HISS run on V_O in low-density a-InGaZnO4 (5.53 g/cm³), structure 6, 168 atoms per cell (remark: a learned potential made the glass; not checked against measurements) finished: long-range migration barrier from the deepest site (charge +2) = 1.74 eV
r²SCAN run on oxygen vacancy in amorphous indium–gallium–zinc oxide (In:Ga:Zn atomic ratio 1:3:2), structure 6, 168 atoms per cell (remark: a learned potential made the glass; not checked against measurements) finished: long-range migration barrier from the deepest site (charge +2) = 1.70 eV
HSE06 (relaxed in HSE06) run on hydrogen interstitial defect in amorphous In-Ga-Zn oxide of metal composition In:Ga:Zn = 1:3:6, structure 6, 154 atoms per cell (remark: a learned potential made the glass; the activation energy is too high, to judge by measurements) finished: long-range migration barrier from the deepest site (charge +1) = 1.10 eV
HSE06 (relaxed in HSE06) run on interstitial H in amorphous In-Ga-Zn oxide (In:Ga:Zn = 5:1:6), 162-atom sample no. 3 (remark: a learned potential made the glass; the activation energy is too high, to judge by measurements) finished: long-range migration barrier from the deepest site (charge +1) = 1.30 eV
DD-PBE0 run on oxygen vacancy in amorphous indium–gallium–zinc oxide (In:Ga:Zn atomic ratio 4:1:1), structure 6, 174 atoms per cell (remark: a learned potential made the glass; not checked against measurements) finished: long-range migration barrier from the deepest site (charge +2) = 1.13 eV
HISS run on H interstitial in amorphous In-Zn-O (In:Zn = 1:2), structure 3, 156 atoms per cell (remark: a learned potential made the glass; the activation energy is too high, to judge by measurements; the highest saddle's energy is only estimated) finished: long-range migration barrier from the deepest site (charge +1) = 1.48 eV
HSE run on H interstitial in amorphous In-Zn-O (In:Zn = 5:1), structure 3, 174 atoms per cell (remark: a learned potential made the glass; the activation energy is too high, to judge by measurements; corrected for the glass's own relaxation) finished: long-range migration barrier from the deepest site (charge +1) = 1.18 eV
HISS run on vacant O site in amorphous In2O3, sample-averaged (remark: a learned potential made the glass; not checked against measurements) finished: long-range migration barrier from the deepest site (charge +2) = 1.29 eV
DD-PBE0 run on oxygen vacancy in amorphous gallium–zinc oxide (Ga:Zn atomic ratio 5:1), structure 6, 174 atoms per cell (remark: a learned potential made the glass; not checked against measurements) finished: long-range migration barrier from the deepest site (charge +2) = 1.98 eV
DD-PBE0 run on H interstitial in amorphous Ga2O3, structure 5, 180 atoms per cell (remark: a learned potential made the glass; the activation energy is too high, to judge by measurements; the highest saddle's energy is only estimated) finished: long-range migration barrier from the deepest site (charge +1) = 1.45 eV
DD-PBE0 run on an O vacancy in amorphous In-Ga-Zn oxide (In:Ga:Zn = 2:1:2), 161-atom sample no. 6 (remark: a learned potential made the glass; not checked against measurements; the highest saddle's energy is only estimated; corrected for the glass's own relaxation) finished: long-range migration barrier from the deepest site (charge +2) = 1.66 eV
DD-PBE0 run on oxygen vacancy in amorphous indium–gallium oxide (In:Ga atomic ratio 3:1), structure 7, 180 atoms per cell (remark: a learned potential made the glass; not checked against measurements) finished: long-range migration barrier from the deepest site (charge +2) = 1.52 eV
HSE run on oxygen vacancy in amorphous indium–gallium oxide (In:Ga atomic ratio 2:1), structure 4, 180 atoms per cell (remark: a learned potential made the glass; not checked against measurements) finished: long-range migration barrier from the deepest site (charge +2) = 1.47 eV
HISS run on oxygen vacancy in amorphous indium–gallium–zinc oxide (In:Ga:Zn atomic ratio 2:3:1), structure 8, 174 atoms per cell (remark: a learned potential made the glass; not checked against measurements; the highest saddle's energy is only estimated; corrected for the glass's own relaxation) finished: long-range migration barrier from the deepest site (charge +2) = 1.43 eV
HISS run on an O vacancy in amorphous Ga-Zn oxide (Ga:Zn = 1:5), 150-atom sample no. 3 (remark: a learned potential made the glass; not checked against measurements) finished: long-range migration barrier from the deepest site (charge +2) = 1.67 eV
HSE06 (relaxed in HSE06) run on oxygen vacancy in amorphous indium–zinc oxide (In:Zn atomic ratio 1:3), structure 1, 153 atoms per cell (remark: a learned potential made the glass; not checked against measurements) finished: long-range migration barrier from the deepest site (charge +2) = 1.00 eV